Calculated properties

Calculations on free-standing Al2O3(001) (θ parent phase, C2/m, thickness of 6 cation layers) (indexed on a 11.8 × 2.9 × 5.6 Å cell, 2×1 cell, with 2 H2O taken up on each face per 34 Å² cell) with one-shot HSE06 on r2SCAN+rVV10 orbitals and geometries (remark: not checked against measurements; sensitive to the arrangement of H; the k-mesh can miss a band edge) yield an EA (bulk band edge, mean of both faces) of 1.22 eV.

Calculations on a free-standing (001) film of 10 cation layers cut from rutile (P42/mnm) TiO2 (2×2 cell, with 4 HCl taken up on each face per 84 Å² cell) with one-shot HSE06 on r2SCAN+rVV10 orbitals and geometries (remark: not checked against measurements; sensitive to the arrangement of H; one-shot gaps come out too wide in this compound; the k-mesh can miss a band edge) yield an electron affinity E_vac − E_C (avg. of both sides) of 4.74 eV and a calculated E_gap (counting any surface states) of 3.90 eV.

With one-shot HSE06 on r2SCAN+rVV10 orbitals and geometries, we obtain for an unsupported (110) nanosheet comprising 8 cationic layers of orthorhombic Pca21-Hf0.5Zr0.5O2 (polar axis c, Hf and Zr in alternate planes, with 3 × (O replaced by 2 F) on each face per 37 Å² cell) (remark: not checked against measurements; it may have no barrier to the lower form; only metastable; the k-mesh can miss a band edge) an EA (bulk band edge, mean of both faces) of 4.75 eV.

Calculations on an unsupported (011) nanosheet comprising 12 cationic layers of orthorhombic Pca21-ZrO2 (polar axis c, with 1 × (OH⁻ added on the positive face and H⁺ added on the negative face) per 38 Å² cell) with one-shot HSE06 on r2SCAN+rVV10 orbitals and geometries (remark: not checked against measurements; sensitive to the arrangement of H; the k-mesh can miss a band edge) yield an electron affinity from the bulk CBM at the positive polar surface of 2.44 eV and an EA (bulk band edge, negative polar face) of 1.18 eV.

Calculations on an unsupported (011) nanosheet comprising 8 cationic layers of m-HfO2 (P21/c) (with 3 × (O replaced by NH) on each face per 37 Å² cell) with HSE06 on r2SCAN+rVV10 geometries (remark: not checked against measurements; sensitive to the arrangement of H; the k-mesh can miss a band edge) yield an EA (bulk band edge, mean of both faces) of 0.55 eV.

Calculations on an unsupported (110) nanosheet of 10 cation layers taken from cubic rock-salt MgO (Fm-3m) (bare) with one-shot HSE06 on r2SCAN+rVV10 orbitals and geometries (remark: not checked against measurements; the k-mesh can miss a band edge) yield an EA (bulk band edge, mean of both faces) of -0.01 eV.